Simulation summary

Within ωB97M-V//ωB97X-D3(BJ), gaseous MoPhCl5 (name: pentachloro(phenyl)molybdenum) is found to have a Mo(4d) character of the attached electron's orbital at the anion's equilibrium geometry of 66 %, a Cl(3p) character of the attached electron's orbital at the anion's equilibrium geometry of 28 % and a r.m.s. radius of the attached electron's orbital in the geometry-optimised anion of 1.7 angstrom.

a Ge dangling bond (backed by two O and one Ge) near the interface of GeO2 on Ge(001) (model 2) (1.2 Å into the amorphous GeO2 from interface 1) was studied in HSE06 hybrid DFT (remark: one site in one model; this method missed its lab check), where its Fermi energy relative to the Ge VBM at which charge states +1 and -1 are equally stable equals 0.50 eV, its E_C − E_t (+1/-1, Ge) equals 0.17 eV, its defect level (+1/-1) above E_V of a-GeO2 equals 3.74 eV and its separation between the amorphous GeO2 conduction-band edge and the +1/-1 trap level, E_C − E_t equals 1.44 eV.

Within HSE06 on r2SCAN geometries, an In atom (bonded to 5 O; 3.22 Å from the defect) at interstitial H (charge -1; as H on metal; nearest metals Zn at 1.6 Å, In at 1.8 Å, In at 3.2 Å, In at 3.4 Å and Ga at 3.5 Å) in amorphous In-Ga-Zn oxide (In:Ga:Zn = 2:1:1) (remark: such values missed their lab check, which had only other elements; a learned potential made the glass; usually not the lowest form at this charge; includes a lasting rearrangement of the glass) is found to have a ¹¹⁵In NQCC (C_Q) of -230 MHz.

Lithium incorporated on the cadmium sublattice in zinc-blende CdS in F-43m (using elemental reference phases for the atomic chemical potentials) was studied in HSE06 hybrid DFT (remark: not checked against measurements), where its defect formation energy with E_F halfway between the VBM and CBM equals -0.07 eV, its lowest-formation-energy charge state at midgap equals -1 e, its energy of formation for net charge +1 with the electron chemical potential at the VBM equals 0.14 eV and its energy of formation for net charge -1 with the electron chemical potential at the VBM equals 0.98 eV.

Within RPBE//rev-vdW-DF2, H transfer from adsorbed cyclo[CCHCH2CH2CHCHCHCH] to the Si-terminated IrSi(011) surface (indexed with b < a < c) to form adsorbed cyclo[CCHCH2CHCHCHCHCH] is found to have an activation energy (E_a) relative to the adsorbed reactant state of 1.08 eV.

RuF2⁻ formation by gas-phase elimination of atomic O from RuOF2⁻ was studied in ωB97M-V//ωB97X-D3(BJ) (remark: not checked against measurements), where its dissociation energy (T = 0 K) equals 4.62 eV.

An O atom (bonded to 1 In, 1 Ga and 1 Zn at 1.78 to 2.12 Å) in amorphous 1:3:2 indium-gallium-zinc oxide (undefected host, quenched structure no. 2) was studied in LAK on r2SCAN geometries (remark: such values missed their lab check; a learned potential made the glass), where its electric quadrupole coupling constant C_Q of the O-17 nucleus equals 4.26 MHz.

Within ωB97M-V//ωB97X-D3(BJ), gaseous Ni(acac)2 (name: bis(acetylacetonato)nickel) (remark: not checked against measurements; the double hybrid and the other functionals disagree; a ground state's spin is unsure; spin-contaminated) is found to have an EA_v of 0.35 eV and an EA (adiabatic) of 0.95 eV.

Within DFT (PBEsol), monoclinic (P21/c) Hf0.5Zr0.5O2 with Gd on 12.5% and Ti on 6.25% of cation sites and compensating vacancies on 3.12% of O sites (fully relaxed Hf13Zr13Gd4Ti2O62 supercell, one special quasi-random structure) (remark: not checked against measurements) is found to have a shortest pseudocubic lattice parameter of 5.163 angstrom, a b_pc (a_pc ≤ b_pc ≤ c_pc) of 5.224 angstrom and a pseudocubic long-axis length of 5.283 angstrom.

Within r2SCAN-D4//ωB97X-D3(BJ), gaseous TaF5(CO) (name: carbonylpentafluorotantalum) (remark: not checked against measurements) is found to have a vertical ionization energy of 13.24 eV, an adiabatic IE with rearrangement upon ionization of 11.06 eV, an EA_v of 0.73 eV, an EA (adiabatic) of 1.94 eV and a vertical electron detachment energy of the anion of 2.93 eV.

An O atom (bonded to 4 In at 2.17 to 2.31 Å) (the lower in coupling of 2 such) in In-Zn-O in the amorphous phase (In:Zn at. ratio 5:1) (undefected host, quenched structure no. 2) was studied in LAK on r2SCAN geometries (remark: such values missed their lab check; a learned potential made the glass), where its electric quadrupole coupling constant C_Q of the O-17 nucleus equals -2.39 MHz.

Within transition-state theory on optB88-vdW//r2SCAN+rVV10, the reaction [C4H11O2Si]* + Mo(CO)6 → [C4H11O2Si]Mo(CO)5* + CO at a full inhibitor layer of butyltrihydroxysilane (bound by Si(nBu)(OH)3 + H* → SiC4H11O2* + H2O; 2.8 per nm²), less one molecule per cell, on amorphous SiO2 with 4.1 OH per nm² (1.45 nm² cell, gas at 10 Pa) (remark: not checked against measurements; one patch of a glass that a learned potential made; the slab has a lower form; with estimated vibrations) is found to have an Arrhenius activation energy of the surface reaction starting from the adsorbed state at 250 °C of 1.37 eV, a log10 of the rate constant from the adsorbed state in s⁻¹ at 250 °C of -0.6, a log10 of the reverse rate constant in s⁻¹ at 250 °C of 8.6 and a log10 of the fraction of impinging molecules that react at 250 °C of -8.0.

the aqueous cleavage of the Si-Si bond of SiH(SiH3)2-SiH3 (a cluster model of silicon) by water (helped by ethylenediamine) (3 further explicit waters, etchant at 1 mol/L, associative path) was studied in ωB97M-V/SMD//B3LYP-D4 (remark: this method missed its lab check; the change with temperature is unreliable), where its Δ‡G at 80 °C (greatest increase from the reactants or any preceding local minimum) equals 91.4 kJ mol⁻¹ and its log10 k (Eyring, per bond, k in s⁻¹, 80 °C, 1 M etchant) equals -0.6.

Within LDA on PBEsol geometries, Hf randomly substituted for Al in orthorhombic HfAl in Cmcm (concentration 12% on the aluminum sublattice, 6.2 per 100 sites overall) is found to have a Fermi-level DOS per atom of 0.66 states/(eV atom).

Within r2SCAN+rVV10//rev-vdW-DF2, the reaction SiCl2SiCl3* → SiCl3* + SiCl2* on Si-terminated tetragonal MoSi2(112) precovered with 7.3 N per nm² (cell cross-section 1.24 nm^2) (remark: the same calculation in rev-vdW-DF2 missed its lab check on clean surfaces' barriers; the surface itself rearranges; the layer has a lower arrangement that the search missed; may include a further rebuilding of the surface; a lower path, on which other bonds change too, may exist) is found to have an activation energy (E_a) relative to the adsorbed reactant state of 1.41 eV.

gaseous Si(NMe2)2(OiPr) (name: bis(dimethylamido)(isopropoxo)silicon) was studied in ωB97M-V//ωB97X-D3(BJ), where its Si(3p) character of the attached electron's orbital at the anion's equilibrium geometry equals 39 %, its Si(3s) character of the attached electron's orbital at the anion's equilibrium geometry equals 22 %, its N(2p) character of the attached electron's orbital at the anion's equilibrium geometry equals 21 %, its H(1s) character of the attached electron's orbital at the anion's equilibrium geometry equals 5 %, its O(2p) character of the attached electron's orbital at the anion's equilibrium geometry equals 5 % and its r.m.s. radius of the attached electron's orbital in the geometry-optimised anion equals 2.0 angstrom.

Within r2SCAN meta-GGA, the 14 Ga atoms in amorphous 2:1:2 indium-gallium-zinc oxide (undefected host, quenched structure no. 3) (remark: not checked against measurements; a learned potential made the glass) is found to have a mean initial-state Ga 1s BE shift of the 10 atoms with 4 O nearest neighbors (vs. the overall Ga mean) of 0.02 eV and a mean initial-state Ga 1s BE shift of the 4 atoms with 5 O nearest neighbors (vs. the overall Ga mean) of -0.06 eV.

the reaction Ru(chd)(CO)3* + O* → Ru(cyclo[CH2CHCHCHCHCH])(CO)3* + OH* on Ru(10-11) (chd: 1,3-cyclohexadiene) was studied in RPBE//rev-vdW-DF2 (remark: a lower path, on which other bonds change too, may exist), where its activation energy relative to the separately adsorbed reactants equals 1.74 eV.

An H atom (of a hydroxyl; nearest O at 0.971 and 2.35 Å; its O has In at 2.30 Å (which has 6 O), In at 2.33 Å (5 O), In at 2.33 Å (5 O)) at interstitial H (charge -1; as a hydroxyl; nearest metals Zn at 2.5 Å, In at 2.7 Å, In at 2.7 Å, In at 2.9 Å and Ga at 3.1 Å) in amorphous 4:2:3 indium-gallium-zinc oxide was studied in LAK on r2SCAN geometries (remark: such values missed their lab check, which had only other elements; a learned potential made the glass; it may ionize in a larger cell; metals trap two of the electrons, and in HSE06 such forms are almost never as stable as charge +1), where its C_Q (e²qQ/h) of ²H equals 0.286 MHz and its quadrupolar asymmetry equals 0.01.

gaseous AlBr3(OMe2)⁻ (doublet, in loosely held pieces, anion of: tribromo(dimethyl ether)aluminium) was studied in ωB97X-D3(BJ), where its zero-point energy E_ZP equals 2.284 eV.

Within rev-vdW-DF2, AlH3(N(CH3)3) adsorbed on Al-terminated γ-TiAl(110) is found to have a d_min(Al–Ti), adsorbate Al to surface Ti of 2.66 angstrom, a nearest-neighbor distance from adsorbate Al to surface Al of 2.75 angstrom, a d_min(H–Ti), adsorbate H to surface Ti of 1.86 angstrom, a d_min(H–Al), adsorbate H to surface Al of 1.82 angstrom, an Al-N bond length of the adsorbed species of 2.08 angstrom and a C-N bond length of the adsorbed species of 1.49 angstrom.

gaseous Cr(OH) (name: hydroxochromium) was studied in ωB97X-D3(BJ), where its Hirshfeld charge of the chromium atom equals 0.34 e, its hydroxo ligand Hirshfeld charge q(OH) equals -0.34 e, its Hirshfeld spin density on Cr equals 4.92 and its Hirshfeld spin population on the hydroxo ligand equals 0.07.

the aqueous-phase oxidation of SiH(OH)2-SiH3 (a model cluster for silicon) by HO2⁻ at the Si-Si bond (3 additional explicit water molecules, 1 M etchant, stepwise oxidation) was studied in r2SCAN-D4/SMD//B3LYP-D4 (remark: this method missed its lab check; the change with temperature is unreliable), where its log10 k (Eyring, per bond, k in s⁻¹, 80 °C, 1 M etchant) equals 8.4.

The reaction Ta-O + NH3 → Ta-NH2 + H-O of one molecule with one Ta-O bond in amorphous Ta2O5 (mean over 3 typical bonds) was studied in r2SCAN on r2SCAN+rVV10 geometries (remark: the same calculation in r2SCAN+rVV10 missed its lab check on reaction energies; a learned potential made the glass; the search is unsure in glasses with a metal; at some sites the attacked bond doesn't fully break), where its energy of the product minus that of the free molecule plus the empty glass equals 1.43 eV.

Within r2SCAN meta-GGA, an In atom (bonded to 5 O and 1 H; to 6 O without the defect; 2.05 Å from the defect) at an O vacancy holding two H (charge +2; as one H on metal and a hydroxyl; the missing O was bonded to 1 In, 1 Ga and 2 Zn; nearest metals Ga at 1.8 Å, In at 2.1 Å, Zn at 2.4 Å, Zn at 2.5 Å and In at 3.5 Å) in InGaZnO4 (amorphous, quench rate = 270 K/ps) (remark: such values missed their lab check, which had only other elements; a learned potential made the glass) is found to have a ¹¹⁵In NQCC (C_Q) of -81 MHz and a quadrupolar asymmetry of 0.86.

Vacancy-mediated migration of tungsten in hexagonal TaN in P-6m2 (substituting for Ta, as a complex with a vacant Ta site) was studied in r2SCAN meta-GGA, where its Bader charge on W at the saddle point equals 1.39 e, its magnetic moment of W at the transition state equals 0.01 Bohr magnetons, its transition-state relaxation volume equals -2.5 Å³ and its shortest W–N separation in the transition-state geometry equals 2.12 angstrom.

Oxygen incorporated on the nitrogen sublattice in monoclinic ordered In0.125Al0.875N in Cm (ordered alloy, Wyckoff position 4b coordinated by 3 Al and 1 In atoms at 1.92 Å on average, using elemental reservoirs) was studied in HSE06 hybrid DFT (remark: a lower state may be missing; not checked against measurements), where its defect formation energy with E_F halfway between the VBM and CBM equals -2.63 eV, its lowest-formation-energy charge state at midgap equals 1 e, its energy of formation for net charge +1 with the electron chemical potential at the VBM equals -4.91 eV, its energy of formation for net charge 0 with the electron chemical potential at the VBM equals -0.69 eV and its energy of formation for net charge -1 with the electron chemical potential at the VBM equals 3.59 eV.

An O atom (bonded to 2 Ga and 1 Zn at 1.83 to 2.00 Å) in Ga-Zn-O in the amorphous phase (Ga:Zn at. ratio 2:1) (undefected host, quenched structure no. 1) was studied in r2SCAN meta-GGA (remark: such values missed their lab check; a learned potential made the glass), where its electric quadrupole coupling constant C_Q of the O-17 nucleus equals 5.66 MHz and its quadrupolar asymmetry equals 0.78.

The reaction Hf-O + H2O → Hf-OH + H-O of one molecule with one Hf-O bond in amorphous Hf2Si2O5N2 (at one 1.89 Å bond picked as typical, with the attacked Hf bonded to 3 O and 2 N, and the leaving O to 1 Si and 1 Hf at an angle of 157° to the bond) was studied in r2SCAN+rVV10 (remark: this method missed its lab check on reaction energies; a learned potential made the glass; the search is unsure in glasses with a metal; the attacked bond doesn't fully break), where its energy of the product minus that of the free molecule plus the empty glass equals 0.33 eV.

Within ωB97M-V, the gas-phase reaction ZnBr2 + H2O → ZnBr(OH) + HBr (remark: not checked against measurements; the saddle lies below the separated products; the barrier from the reactants' complex may be much higher) is found to have a ΔH‡ (298 K), one step, relative to separated reactants of 73.2 kJ mol⁻¹, an apparent Gibbs free energy barrier of the single step at 298 K and 1 bar, relative to infinitely separated reactants of 107 kJ mol⁻¹, an apparent Gibbs free energy barrier of the single step at 500 K and 1 bar, relative to infinitely separated reactants of 130 kJ mol⁻¹, an apparent Gibbs free energy barrier of the single step at 700 K and 1 bar, relative to infinitely separated reactants of 153 kJ mol⁻¹ and an entropy of activation at 298 K and 1 bar (elementary step, from separated reactants) of -113 J/(mol K).

W on Al's site in zinc-blende AlP in F-43m was studied in r2SCAN meta-GGA (remark: this charge state isn't settled), where its d_min(W–P), q = 0 equals 2.40 angstrom, its tungsten displacement from the lattice site in the 0 charge state equals 0.05 angstrom, its d_min(W–P), q = -1 equals 2.34 angstrom and its tungsten displacement from the lattice site in the -1 charge state equals 0.03 angstrom.

Within harmonic transition-state theory on r2SCAN+rVV10//rev-vdW-DF2, MoNI2* + H* → MoNI* + HI* on the Mo/N-terminated β-Mo2N(001) surface (remark: the same calculation in rev-vdW-DF2 missed its lab check on barriers; only an estimate, as no saddle converged) is found to have a log10 k_fwd (s⁻¹ per site, unit coverages) at 200 °C of -8.7, a log10 k_fwd (s⁻¹ per site, unit coverages) at 300 °C of -5.0, a log10 k_fwd (s⁻¹ per site, unit coverages) at 400 °C of -2.4 and a log10 of the reverse rate coefficient in s⁻¹ per surface site at 300 °C, for unit coverages of the reacting species of 12.1.